First-principles data

compound	symmetry	functional	remark	longitudinal speed of sound in a polycrystal [km/s]	transverse speed of sound in a polycrystal [km/s]	elastic Debye temperature [K]	measured
Mg2ZnNiO4	Cmmm, No. 65	DFT-PBEsol	not the ground state	7.691	4.347	684.3	-
In2GaPAs2	Pm, No. 6	DFT-r2SCAN	-	4.655	2.612	293.7	-
ScZrRuFe	F-43m, No. 216	MACE-MPA-0 (machine-learned potential)	-	5.726	3.002	392.6	-
BeZn3Se3S	R3m, No. 160	DFT-PBEsol	-	4.907	2.663	325.4	-
Rb2LiCdF6	Fm-3m, No. 225	SevenNet-0 (machine-learned potential)	-	3.667	1.786	236.8	-
cubic CaSiO3 perovskite	Pm-3m	DFT (LDA)	-	10.53	6.332	1008	CaSiO3 (wollastonite, P-1): longitudinal speed of sound 7.48 km/s, transverse speed of sound 4.26 km/s, Debye temperature 594 K (from elastic constants)
V2ZrCrN4	Pmmm, No. 47	DFT-r2SCAN	-	8.472	5.107	781.2	-
SnGe8C	Cm, No. 8	DFT-PBEsol	-	4.960	2.928	348.5	-
Ca2Sc2AlSe6	C2/m	DFT-PBEsol	-	4.712	2.800	322.9	-
La4Y4Bi3Sb	I4mm	DFT-PBEsol	-	3.638	2.021	213.2	-
TaNbVW9	Imm2	DFT-PBEsol	-	5.169	2.737	363.6	-
CsKPb2Br6	Amm2	DFT-PBEsol	-	2.340	1.190	120.8	-